First-principles data

According to B3LYP-D4/C-PCM, the second intermediate in the aqueous cleavage of the Si-Cl bond of SiCl3-Cl by water (helped by HF) (3 further explicit waters, etchant at 1 mol/L, associative path; at this point: adduct) has a Si-Cl distance (bond to the leaving group) of 2.237 Å. According to ωB97X-D3(BJ), the exchange reaction Si(CH3)3(N(CH3)2) (g) + AlCl3 (g) → SiCl(CH3)2(N(CH3)2) (g) + Al(CH3)Cl2 (g) has a Si-Cl distance (new bond in the first product) of 2.09 Å, a Si-Cl Mayer bond order (new bond in the first product) of 1.10, a Hirshfeld charge on the Si in the first product of 0.40 e, a Al-C distance (new bond in the second product) of 1.93 Å, a Al-C Mayer bond order (new bond in the second product) of 1.13 and a Hirshfeld charge on the Al in the second product of 0.56 e. At the ωB97X-D3(BJ) level, the saddle point for the gas-phase WO2Cl2 + Si2H6 → WO2(SiH3)Cl + SiH3Cl silylation reaction (singlet path) shows a Si-Cl distance (forming bond) of 2.50 Å and a Si-Cl Mayer bond order (forming bond) of 0.50. According to B3LYP-D4/C-PCM, the second transition state in the aqueous cleavage of the Si-Cl bond of Si(OSiH3)2(OH)-Cl (a cluster model of SiO2 with leftover Cl) by water (3 further explicit waters, in pure water, associative path; at this point: Si-Cl breaks and 2 H transfers) has a Si-Cl distance (bond to the leaving group) of 2.549 Å and a magnitude of the imaginary frequency of 94 cm-1.